{"formula": "GaF3(01-12) with one added GaF3 unit", "case": "reaction Ga* + 3 F* + 3 Si(CH3)3(OCH3)(g) → Ga(OCH3)3(g) + 3 SiF(CH3)3(g) at the added Ga atom (originally bonded to 6 F), 2.01 nm² cell", "xc": "RPBE//r2SCAN+rVV10", "remark": "r2SCAN+rVV10 missed its lab check on which materials etch", "net reaction energy per atom removed [eV]": 0.08}